Simulation summary

r2SCAN+rVV10 predicts that Al3Ca3NiSi2 [P-62m] (remark: doubtful) has a density of states N(E) averaged over approximately EF ± 0.2 eV of 0.430 states/eV per atom.
LDA predicts that As substituting for Si (next to 4 Si, 7 Ti and 1 V) in Ti7VSi8 [Pmmm] (1 in 16) has a density of states N(E) averaged over approximately EF ± 0.4 eV of 0.666 states/eV per atom.
HSE06 predicts that Sn at the Al position (SnAl) in Al2MoW5 [P-4m2] (1 in every 8 substituted) has a density of states N(E) averaged over approximately EF ± 0.4 eV of 0.346 states/eV per atom.
r2SCAN gives Sn at the Zn position (SnZn) (site 1 of 2) in CaNi2Zn3 [P6/mmm] (5.56% Sn-doped) a lattice parameter a of 8.973 angstrom, a cell parameter along the c axis of 4.040 angstrom, an average bond length at the dopant site (8 nearest neighbors) of 2.692 angstrom and a per-atom volume change ΔV/V0 of 1.584 %.
PBEsol predicts that SrIrSi [P4/nmm] has a density of states N(E) averaged over approximately EF ± 0.2 eV of 0.497 states/eV per atom, a Hill shear modulus of 38.59 GPa, a Young's modulus (Voigt–Reuss–Hill average) of 89.48 GPa, an elastic constant C11 of 173.6 GPa, an elastic constant C12 of 57.38 GPa and an elastic constant C13 of 19.80 GPa.
rVV10 gives VPd2Ag [P4/mmm] a density of states N(E) averaged over approximately EF ± 0.4 eV of 0.882 states/eV per atom.
HISS gives a sheet of SiTe [R-3m] (1 layer) an electron work function of 3.8 eV.
PET-OMat-S (machine-learned potential) gives ZrTiNbN3 [I4mm] a compression modulus of 246 GPa.